{"formula": "Sr3Ca2Pt2", "sg": "C2/c", "xc": "r2SCAN", "plasma frequency [eV]": 2.23, "rms Fermi velocity [×10⁵ m/s]": 3.49, "resistivity times mean free path [×10⁻¹⁶ Ω m²]": 36.5, "lowest plasma frequency [eV]": 1.90, "highest plasma frequency [eV]": 2.48, "resistivity times mean free path along best axis [×10⁻¹⁶ Ω m²]": 29.7}